Simulation summary

tetragonal HfSnSi₂O₈ (space group I4̄m2) by SevenNet-l3i5+D3(BJ) (machine-learned potential) → Voigt–Reuss–Hill shear modulus 94.65 GPa, isotropic Young's modulus in the Voigt–Reuss–Hill (VRH) scheme 247.2 GPa, C11 395.4 GPa, C12 65.42 GPa, C13 143.8 GPa, C33 426.9 GPa
trigonal InAl₅As₃P₃ (space group P3m1), -2.25% uniaxial strain parallel to [112̄0] by DFT (r2SCAN) → cell volume per atom 22.2 Å^3/atom
ZrSiC2 (space group P63mc) by B3LYP → calculated Eg (direct) 2.075 eV
trigonal Ba₂AlGaSn₂H₂ (space group P3m1), +2.25% uniaxial strain parallel to [0001] by DFT (r2SCAN) → average Poisson strain -0.326 %
hexagonal Ba₅As₃ (space group P6₃/mcm) by DFT (LDA) → D(E) averaged from about 0.4 eV below to about 0.4 eV above EF 0.396 states/eV per atom
K2PdF3Cl (space group Amm2) by DFT-PBEsol (remark: doubtful) → conduction-band effective mass 1.63 m_e
AgPd4Sn (space group F-43m), on the lattice of AgCu4Sn by DFT-PBEsol → D(E) averaged from about 0.2 eV below to about 0.2 eV above EF 0.518 states/eV per atom, Voigt–Reuss–Hill shear modulus 74.91 GPa, isotropic Young's modulus in the Voigt–Reuss–Hill (VRH) scheme 209.9 GPa, C11 426.7 GPa, C12 315.7 GPa, C44 91.55 GPa
trigonal Y₃Zn₂Ga (space group P3̄m1), biaxially strained by +1.6% in the (0001) plane by hybrid DFT (HSE06) → calculated band-gap energy 0.00 eV
hexagonal RhB by DFT (r2SCAN) → frequency of the lowest Γ-point optical mode (negative values denote imaginary frequencies) 210.1 cm^-1
hexagonal Hf₃Zr₃RuSb₂ (space group P6̄2m) by DFT (r2SCAN) → cell volume per atom 21.3 Å^3/atom
monoclinic RhCoRu₂Ni₂ (space group Cm), external pressure of 8 GPa by hybrid DFT (HSE06) (remark: doubtful: the cells may be in different spin or electronic states, so their differences needn't come from the stated change) → magnetization M 1.13 μ_B/atom
rhombohedral Pb₃MgSe₄ (space group R3̄m), +1.5% uniaxial strain parallel to [11̄00] by PET-OMAD-S (machine-learned potential) → cell volume per atom 26.5 Å^3/atom